First-principles data

With r²SCAN+U+rVV10, we obtain for Ag1 Br4 Cr1 (space group P2/m, no. 10) an effective electron mass in the b direction of 0.96 m_e and an electron effective mass along a direction 3° from [100] of 37 m_e. Calculations on Br2 Cl1 Nb1 O1 (space group C2, no. 5) with r²SCAN+rVV10 yield an atomic volume of 24.9 A^3/atom. Calculations on LaCuW2O8 (space group P-1) with r2SCAN yield a magnitude of e²qQ/h at the Cu site of 46.8 MHz, a highest zero-field quadrupole resonance frequency of the Cu nuclei of 24.3 MHz, a main component Vzz of the EFG tensor at W of 20.8 ×10²¹ V/m² and an asymmetry parameter η of the W EFG tensor of 0.99. With r2SCAN, we obtain for Ga1 Sn2 Ti6 (space group P-62m, no. 189) a largest on-site spin moment (sphere-integrated) of 0.58 μB.